Computed values

DFT (r2SCAN) run on W7Ta (Pm-3, cubic) finished: N(E) within ~0.4 eV of EF = 0.526 states/eV per atom
DFT (r2SCAN) run on Sc4SiS3 (I4/mmm, tetragonal), Te_S center (site 1 of 2), on 1 of 12 sublattice sites finished: N(E) within ~0.4 eV of EF = 0.375 states/eV per atom
SG4 run on YB6 (yttrium hexaboride) (Pm-3m, cubic), Br_B center, on 1 of 24 sublattice sites finished: N(E) within ~0.4 eV of EF = 0.124 states/eV per atom
DFT (r2SCAN) run on HfSc4N4 (R-3m, rhombohedral), Va_Hf (q = 0) center, periodic cell with 36 atoms finished: N(E) within ~0.4 eV of EF = 0.297 states/eV per atom
DFT (r2SCAN) run on ordered Sn0.6Ge0.4 (Cm, monoclinic), Sb_Sn center (site 6 of 6), on 1 of 18 sublattice sites finished: N(E) within ~0.4 eV of EF = 0.409 states/eV per atom
BEEF-vdW run on α-titanium, Pd_Ti center, on 1 of 36 sublattice sites finished: N(E) within ~0.4 eV of EF = 1.347 states/eV per atom
DFT (PBEsol) run on L12 Co3V, Ir_Co center, on 1 of 24 sublattice sites finished: N(E) within ~0.4 eV of EF = 0.986 states/eV per atom
rVV10 run on tetragonal tin monoxide, Pb_Sn center, on 1 of 16 sublattice sites finished: N(E) within ~0.4 eV of EF = 0.028 states/eV per atom
DFT (LDA) run on Heusler AlCu2Ti, Cr_Ti center, on 1 of 8 sublattice sites finished: N(E) within ~0.4 eV of EF = 0.471 states/eV per atom, spin polarization near the Fermi level = 15.75 %, net magnetic moment of the simulation cell (spin only) = 3.342 Bohr magnetons, largest local magnetic moment (spin contribution) = 3.200 Bohr magnetons
DFT (r2SCAN) run on Mg4Zn3 (R-3), Ag substituting for Mg (next to 8 Mg and 6 Zn), 1 in 16 finished: N(E) within ~0.4 eV of EF = 0.277 states/eV per atom
r²SCAN+rVV10 run on Ga2Cu4MnTi (P4/mmm, tetragonal) finished: N(E) within ~0.4 eV of EF = 0.332 states/eV per atom, spin polarization near the Fermi level = 9.84 %, largest local magnetic moment (spin contribution) = 3.929 Bohr magnetons
BEEF-vdW run on B20 NiSi (P213), Bi substituting for Ni, 1 in 16 (remark: doubtful: the average over energy may be far from the value at the Fermi level itself, and can even change the other way) finished: N(E) within ~0.4 eV of EF = 0.390 states/eV per atom